First-principles data

[PBEsol on HSE06 geometries] 4H-SiC [P63mc], Co on Si's site, 4H polytype, charge -2, spin 3/2, on the hexagonal site of Si, about C3v symmetry: net spin on all the C atoms = 0.69 electrons, net spin on all the Co atoms = 2.02 electrons, net spin on all the Si atoms = 0.30 electrons